First-principles data

crystal, symmetry, system, method, remark, result, lab value
Sn3S2Se, P4/mmm, -, HSE12s, -, calculated bandgap 0.00 eV, -
Cr3Sr2As2O2, I-4m2, -, mBEEF, -, total magnetic moment per atom 0.36 μB per atom, -
Ga3AlP4, I-42m, -, GFN1-xTB (tight binding), -, mean atomic volume 22.2 Å3/atom, -
Ag2GaScS4, I-4, on the lattice of Ag2GaAlS4, DFT-LDA, -, calculated bandgap 1.68 eV, -
cinnabar (HgS), P3221, +1% biaxial strain in the (0001) plane, PET-OMAD-S+D3(BJ) (machine-learned potential), -, minimum optical phonon frequency ω_min at the Γ point (imaginary modes negative) 35.54 cm-1, -
Sc4P3Se, I4/mmm, -, DFT (r2SCAN), -, ab-plane electron-phonon resistivity at room temperature 14.45 uOhm cm; ρph(300 K) along c 16.19 uOhm cm; electron-phonon coupling parameter 0.177; electronic mean free path at room temperature 15.44 nm, -
AgBSe2, C2/m, -, DFT (PBEsol), without LO-TO splitting, highest phonon wavenumber at q = 0 (without LO–TO splitting) 995 cm-1, -
Cu4AgTi, F-43m, -, DFT (PBEsol), -, formation energy per atom -0.06 eV atom⁻¹, -
SrGe2P2, C2/m, -, LDA (VWN), -, calculated bandgap 0.00 eV, -
FeAs2O, Pmc2_1, "-3.6% uniaxial strain along [100], other dimensions held", rVV10, -, total magnetic moment per atom 0.00 μB per atom, -
IrMn3, Pm-3m, -, optB88-vdW, -, "near-Fermi-level density of states (DOS, window half-width ≈ 0.2 eV) 1.437 states/eV per atom; average Fermi velocity 3.406 10⁵ m/s; near-EF spin polarization 7.36 %; highest spin moment of any atom 0.235 Bohr magnetons", IrMn3 (phase not stated): ordered moment 2.6 μB (for Mn)
Al2Zn4Cd, C2/m, -, DFT (r2SCAN), -, mean atomic volume 16.4 Å3/atom, -
PtFrCl5F, Cm, -, PET-MAD-S 1.6 (machine-learned potential), doubtful: the cell and its end members may not have kept one structure, enthalpy of mixing ΔH_mix from the R-3m end members FrPtF6 and FrPtCl6 -16.00 meV/atom, -
HfGeO4, Cmmm, -, DFT-LDA, -, harmonic mean of the directional hole effective masses 1.680 m₀, -
LiNa2Sb, P6_3/mmc, -, vdW-DF3-opt1, -, formation energy per atom -0.54 eV atom⁻¹, -
Ti2VSi2, P4/mbm, +0.5% uniaxial strain along [110], DFT (r2SCAN), -, mean transverse normal strain -0.138 %, -